First-principles data

r2SCAN+U run on Lu2Ni2O7 (Fd-3m) finished: net spin moment = 0.0 μB per atom
derived from HSE06, and from the study of self-trapping (r2SCAN+rVV10, with the carrier's self-interaction removed), with any spin-orbit correction run on (NH4)3NaSn4F12 (P1) finished: calculated bandgap with any SOC correction, minus the depth of the hole polaron level = 1.84 eV
DFT (r2SCAN) run on ZrGa2Ge (I-4m2), (110) surface finished: work function = 4.0 eV
DFT (r2SCAN) run on Ti3V5Co8Cu3Si8 (Pmm2) finished: ΔHf = -0.5 eV/atom
DFT (r2SCAN) run on Ti2SnN (Cmcm) finished: net spin moment = 0.0 μB per atom
DFT (r2SCAN) run on YNi3P3 (I4/mmm) finished: net spin moment = 0.0 μB per atom
hybrid DFT (HSE06) run on In15GaO24 (R-3) finished: calculated band-gap energy = 2.6 eV
DFT (r2SCAN) run on PbSm2ZrO7 (Ama2), neutral oxygen vacancy (remark: 4f moments left out) finished: M_tot(with vacancy) − M_tot(pristine) = 0.00 Bohr magnetons
DFT (r2SCAN) run on Na2Pt2B (P4/mbm) finished: ρ = 9.29 g/cm^3, cohesive energy (E_coh) = 4.36 eV/atom, density of states at the Fermi level = 0.151 per eV per atom
r2SCAN+rVV10 run on In3GaP4 (P-4m2) finished: K0 = 75 GPa
r2SCAN+rVV10 run on Na6Ag4Mg5Si5O20 (I-4) finished: K0 = 94 GPa
DFT (r2SCAN) run on NiCoRh4O8 (F-43m), (111) slab (remark: may be polar) finished: surface energy per unit area = 1.5 J/m2